First-principles data

monoclinic La2Ru2Si2C (C2/m) was studied in DFT (r2SCAN), where its reflectance at 450 nm equals 43 %, its reflectance at 550 nm equals 45 %, its reflectance at 633 nm equals 44 % and its reflectance at 650 nm equals 44 %.
Within r2SCAN+rVV10, triclinic C13H16BF2NO3 (P1) is found to have a shortest C–H distance of 1.08 angstrom, a shortest C–O distance of 1.21 angstrom, a shortest C–N distance of 1.34 angstrom and a shortest B–F distance of 1.38 angstrom.
Within DFT (r2SCAN), CeCo4B4-type LuRh4B4 is found to have a DOS at EF of 0.44 per eV per atom.
monoclinic Cs8O3Cl2 (C2/m) was studied in r2SCAN+rVV10, where its electric field gradient Vzz at Cl equals 0.39 ×10²¹ V/m², its asymmetry parameter of the electric field gradient at Cl equals 0.32, its magnitude of the Cl quadrupole coupling constant equals 0.779 MHz and its highest Cl NQR frequency equals 0.396 MHz.